{"formula": "clean (11-20) face of GaN", "case": "reaction Mg(C5H5)2(g) → MgC5H5* + C5H5* (dissociative adsorption; MgC5H5 goes to the Ga atom and C5H5 to the N atom) at two top atoms that surface each other across a trough (bare Ga and bare N), 1.14 nm² supercell", "xc": "rev-vdW-DF2//r²SCAN+rVV10", "remark": "not checked against measurements", "adsorption energy before reaction (negative if bound) [eV]": -1.62}